DFT results

- low-density non-crystalline InGaZnO4 (mass density 5.24 g/cm³), Ga atom (bonded to 4 O; 2.25 Å from the defect) at an O vacancy (charge +2; the missing O was bonded to 2 Ga and 1 Zn; nearest metals Ga at 2.2 Å, Zn at 2.3 Å, Ga at 2.6 Å, Zn at 3.0 Å and Ga at 3.3 Å): DFT (r2SCAN) (remark: such values missed their lab check; a learned potential made the glass; the structure isn't a minimum in HSE06; includes a lasting rearrangement of the glass) gallium-71 quadrupolar coupling C_Q 19.2 MHz, quadrupolar asymmetry 0.61